{"compound": "In2SbBi", "space_group": "P4mm, No. 99", "system": "freestanding sheet, 1 layer", "method": "PBE+D3(BJ)", "density of states within about 0.2 eV of the Fermi level [states/eV per atom]": 0.236}
{"compound": "Pb5S4Se", "space_group": "R-3m, No. 166", "method": "PET-MAD-S 1.6 (machine-learned potential)", "energy of formation [eV/atom]": -0.70}
{"compound": "PdZnAl4", "space_group": "R-3m", "system": "neutral Pd-on-Zn antisite, 24-atom cell", "method": "DFT-PBEsol", "mean outward shift of the defect site's first shell of neighbours [Å]": -0.035, "largest shift of a host atom [Å]": 0.036}
{"compound": "MgCo6Si4Ge2", "space_group": "P3m1", "method": "PET-OMat-S (machine-learned potential)", "remark": "doubtful: the cell and its end members may not have kept one structure", "energy of mixing from MgCo6Ge6 and MgCo6Si6 in the P6/mmm structure [meV/atom]": 0.389}
{"compound": "Fe2Ni (110)", "space_group": "Cmme, No. 67", "system": "4.6 Å film", "method": "DFT (LDA)", "net moment [μB/atom]": 1.91}
{"compound": "full-Heusler LiIrGa2 (110)", "system": "8.5 Å film", "method": "DFT (LDA)", "remark": "doubtful: it includes the strain energy of another functional's geometry", "surface energy [J/m2]": 1.41}
{"compound": "Sn2Ge2P2IBr", "system": "sheet", "method": "DFT-PBEsol", "mean in-plane Young's modulus of the sheet [N/m]": 63.36, "energy of mixing from SnGePI and SnGePBr as such sheets [meV/atom]": 0.987}
{"compound": "4H-Cu (0001)", "system": "10.3 Å film", "method": "RPBE", "density of states within about 0.2 eV of the Fermi level [states/eV per atom]": 0.329}
{"compound": "TiNb3Mo2C3", "space_group": "P3m1", "method": "LAK", "density of states within about 0.4 eV of the Fermi level [states/eV per atom]": 0.475}
{"compound": "HfZr2S5Se", "space_group": "P3m1, No. 156", "system": "Bi replacing Se (BiSe), 1 in 4", "method": "PBE+D3(BJ)", "lattice constant a [Å]": 3.612, "lattice constant c [Å]": 17.72, "mean distance from the doped site to its 3 nearest neighbours [Å]": 3.111, "change in volume per atom [%]": 0.498}
{"compound": "LiCo2", "space_group": "P63/mmc, No. 194", "system": "Ni replacing Co (NiCo) (site 1 of 2), 12.5% Ni", "method": "DFT-r2SCAN", "density of states within about 0.4 eV of the Fermi level [states/eV per atom]": 0.729, "spin polarisation near the Fermi level [%]": -66.18, "net spin moment of the cell [μB]": 12.35, "largest spin moment on one atom [μB]": 1.954}
{"compound": "L10 PdPt (101)", "system": "11.2 Å film", "method": "EAM (force field)", "surface energy [J/m2]": 1.90}
{"compound": "AlB3N4", "system": "freestanding sheet", "method": "PBE+D3", "ionization energy [eV]": 5.71}
{"compound": "Pb3STe2", "space_group": "I4/mmm, No. 139", "method": "DFT (LDA)", "remark": "doubtful: the gap is so narrow that the bands may be inverted", "hole mass (harmonic mean over directions) [m_e]": 0.112}
{"compound": "InGaP2 (11-20)", "space_group": "P3m1, No. 156", "system": "8.0 Å film", "method": "PET-MAD-S 1.6 (machine-learned potential)", "surface energy [J/m2]": 0.64}
{"compound": "WC-type NbN (11-20)", "space_group": "P-6m2, No. 187", "system": "4.4 Å film", "method": "DFT-PBE", "work function [eV]": 3.76, "measured": "NbN (phase not stated): work function = 3.92 eV"}
{"compound": "Zn2InAl3O8", "space_group": "P1", "system": "N substituting for O (site 1 of 8), 1 in 16", "method": "DFT-PBEsol", "net spin moment of the cell [μB]": 1, "largest spin moment on one atom [μB]": 0.406}
{"compound": "Hf3S4Se2", "space_group": "P3m1, No. 156", "system": "neutral antisite Se on the S sublattice (SeS) (site 3 of 4), 36-atom cell, from the pure elements", "method": "SCAN", "remark": "doubtful: it includes the strain energy of another functional's geometry", "defect formation energy [eV]": 0.55}
{"compound": "Hf4TiN5", "space_group": "I4/mmm", "system": "(110) surface, 8.9 Å film", "method": "DFT-PBEsol", "surface energy [J/m2]": 1.68}
{"compound": "Ta2NbGe3Si3", "space_group": "C2", "method": "PET-OMat-S (machine-learned potential)", "shear modulus (Hill average) [GPa]": 109.8, "Young's modulus (Hill average) [GPa]": 269.8}
{"compound": "NiSe", "space_group": "R3m, No. 160", "method": "LAK", "density of states within about 0.4 eV of the Fermi level [states/eV per atom]": 0.478}
{"compound": "Zn5Se4Te (100)", "space_group": "I-4m2, No. 119", "system": "8.3 Å film", "method": "MACE-MPA-0 (machine-learned potential)", "surface energy [J/m2]": 0.27}
{"compound": "Ga3AlB2P6", "space_group": "Cm, No. 8", "method": "DFT-PBE", "density [g/cm³]": 3.510, "mean distance to the nearest neighbour [Å]": 2.143, "lattice constant a [Å]": 6.342, "lattice constant b [Å]": 11.00, "lattice constant c [Å]": 6.374, "β of the conventional cell [°]": 109.3}
{"compound": "MnCu2", "space_group": "P-3m1", "system": "(0001) surface, 18.7 Å film", "method": "DFT-r2SCAN", "remark": "doubtful", "density of states within about 0.2 eV of the Fermi level [states/eV per atom]": 1.048}